Calculated properties

PdRuF7 (P21) by r2SCAN+rVV10 => largest local moment 1.50 μB, net magnetization 0.00 T, E(lowest non-FM order) − E(FM) -5.8 meV per magnetic atom
NbSbO (P4/nmm) by r2SCAN => largest local moment 0.59 μB, net magnetization 0.23 T, spin polarization ratio at the Fermi energy (absolute value) 40 %, E(lowest non-FM order) − E(FM) 9 meV per magnetic atom
LaCeNi₄As₄ (P4/mmm, No. 123) by r2SCAN => density 7.95 g/cc, decomposition energy ΔE_d (compound minus competing phases) 36 meV per atom, atomisation energy per atom 4.67 eV atom⁻¹, density of states at the Fermi level 0.74 per eV per atom
mercury(I) chloride (Immm, No. 71) by r2SCAN+rVV10 => E_form -0.74 eV atom⁻¹ [experimental value: Hg2Cl2 (I4/mmm): formation enthalpy = -265 kJ/mol (298 K)]
Li2YBiI6 (Pm) by r2SCAN+D4 => cell volume per atom 37.3 Å³/atom
CoFeS₄ (P2₁/c, No. 14) by r2SCAN+rVV10 => largest local moment 0.99 μB, net magnetization 0.14 T, spin polarization ratio at the Fermi energy (absolute value) 100 %, E(lowest non-FM order) − E(FM) 13 meV per magnetic atom
sodium lanthanum sulfide (P6₃mc, No. 186) by DD-r2SCANH with spin-orbit coupling => difference between the lowest direct and fundamental band gaps (E_dir − E_g) in DD-r2SCANH 0.27 eV
CrSnF₆ (I4/mmm, No. 139) by r2SCAN+U => largest local moment 3.14 μB, net magnetization 0.35 T, E(lowest non-FM order) − E(FM) 3 meV per magnetic atom